Simulation summary

Within DFT (LDA), ZrIrBi (F-43m, cubic) is found to have a second-order elastic constant C44 of 63.65 GPa, a Poisson's ratio (Hill) of 0.320, an isotropic aggregate VP of 4.357 km s⁻¹, a speed of sound (shear waves, polycrystal) of 2.240 km s⁻¹ and an elastic Debye temperature θD of 269.4 K.
Within DFT (PBEsol), BaBi2Al2O7 (R32, rhombohedral) is found to have a conduction-band effective mass of 0.86 m₀.
RhPdCu6 (P4/mmm, tetragonal) (on the lattice of RhNiCu6) was studied in WC (remark: doubtful), where its DOS within ~0.2 eV of EF equals 0.668 states/eV per atom.
Within hybrid DFT (HSE06), Au2CuIn2Sn (R3m) is found to have a DOS within ~0.2 eV of EF of 0.309 states/eV per atom.
Within PBEsol+U, CaLaZnTaO6 (Cm) (remark: doubtful) is found to have a conduction-band effective mass of 2.04 m₀.
Within BEEF-vdW, Ge2Si3 (R-3m) is found to have a heat of formation of 0.03 eV atom⁻¹.
YZrIn (P63/mmc, hexagonal) (on the lattice of ScZrIn) was studied in hybrid DFT (HSE06), where its computed bandgap energy equals 0.00 eV.
LaScSbTe (R3m) (on the lattice of LaYSbTe) was studied in rev-vdW-DF2, where its computed bandgap energy equals 0.00 eV.
InGa6P4Sb3 (Cm, monoclinic) (on the lattice of InGa6As4Sb3) was studied in MACE-MPA-0 (machine-learned potential) (remark: without LO-TO splitting), where its ω_max(Γ) equals 306 cm⁻¹.
In2Ga2AsSb3 (P-4m2, tetragonal) was studied in rev-vdW-DF2 (remark: doubtful: the cell isn't fully relaxed), where its lowest optical phonon frequency at Γ (imaginary shown as negative) equals -63.70 cm⁻¹.
Within DFT (r2SCAN), AgGa4AlTe8 (P-42m, tetragonal) is found to have a cell volume per atom of 31.5 Å³ per atom.
SnGeSi4 (I-4m2, tetragonal) was studied in MS2, where its heat of formation equals 0.11 eV atom⁻¹.